Simulation summary

We ran HSE06 with spin-orbit coupling on Au3TaTe4 in P-43m, cubic and found that its offset of the lowest direct bandgap above the fundamental bandgap (HSE06 hybrid functional with spin–orbit interaction) is 0.25 eV and its SOC-induced band gap narrowing (HSE06) is 0.10 eV.